First-principles data

bare Ru(0001), reaction Ru(dmbd)(CO)3 → Ru(dmbd)(CO)2* + CO* (Ru(dmbd)(CO)3 = tricarbonyl(2,3-dimethylbutadiene)ruthenium) at a full inhibitor layer of butanal (bound by butanal → C4H7O* + ½ H2; 3.8 per nm²), less one molecule per cell,, 1.57 nm² cell, gas at 10 Pa / transition-state theory on rev-vdW-DF2//r²SCAN+rVV10 (remark: not checked against measurements; a higher saddle may lie on the way; an unconfirmed saddle; the inhibitors move aside, over an unknown barrier; the rate leaves out the wait in a deeper state, so may be far too fast; with estimated vibrations) / log10 of the reverse rate constant in s⁻¹ (250 °C) 11.4 / log10 of the reaction probability per collision (250 °C) 0.0
germanium-I, Pb at a substitutional site (PbGe), neutral charge state / r2SCAN / displacement of Pb from the lattice site 0.01 Å
amorphous InGaZnO4 of low density (5.53 g/cm³), O atom (of a hydroxyl; neighbours Zn at 1.93 Å (which has 4 O), Ga at 1.96 Å (5 O); H at 0.981 Å; 0.98 Å from the defect) at interstitial H (charge -1; as a hydroxyl; nearest metals Ga at 2.4 Å, Zn at 2.5 Å, Zn at 2.5 Å, Zn at 2.9 Å and Ga at 3.1 Å) / HSE06 ΔSCF on r²SCAN geometries (remark: a learned potential made the glass; it may ionize in a larger cell; metals trap two of the electrons, and in HSE06 such forms are almost never as stable as charge +1; includes a lasting rearrangement of the glass; without the cell's charged background, about 0.2 eV higher per unit of positive charge) / core-level O 1s binding-energy shift (relative to its element's mean in the defect-free film) 0.77 eV
hydroxylated monoclinic HfO₂(1̄11) with terminal and bridging OH densities of 2.3 and 2.3 nm⁻² respectively, band of the rock of CH3 bonded to N (the 2nd highest in wavenumber of 3 such; one mode per cell) at the reacting site after the step O-H* + SiMe2(NMe2)2 → O-SiMe2(NMe2)* + HNMe2, supercell cross-section 1.3 nm² / r²SCAN+rVV10 (remark: not checked against measurements; the product may have lower forms) / infrared intensity (per cell, field normal to the surface) 0.6 km/mol